compound, symmetry, case, method, result, experimental value
ordered Ba0.25Ca0.75Se, No. 123, pressurized to 8 GPa, r2SCAN, calculated band gap 2.0 eV, -
W2Ta3, No. 12, -, HISS, elastic Debye temperature θD 275.6 K, "Ta0.60W0.40 (alloy, A2 (bcc), Im-3m): Debye temperature = 291 K (calorimetric, low-temperature limit)"
barium aluminum tantalate (Ba2AlTaO6), No. 225, -, HSE06, average volume per atom 13 Å³/atom, -
YAuZnIn, No. 216, -, PBEsol, resistivity ρ at 300 K 14 micro-ohm cm, -